HSE06 predicts that V2CuSi in P4/mmm has an average volume per atom of 12 Å3/atom.
r2SCAN predicts that orthorhombic CdSnPAs in I2_12_12_1 has an average volume per atom of 27 Å3/atom.